Computed values

| crystal | system | theory | remark | intrinsic barrier from the adsorbed state [eV] |
|---|---|---|---|---|
| (01-12) surface of α-AlF₃ at its pentacoordinate site | ligand transfer F* + NbCl5 → Cl* + NbFCl4, which hands Cl to a top Al atom (originally bonded to 5 F), 1.92 nm² cell | ωB97M-V//r2SCAN+rVV10 | r2SCAN+rVV10 missed its lab check on barriers; no saddle was found; the ligand ends on another atom | 1.78 |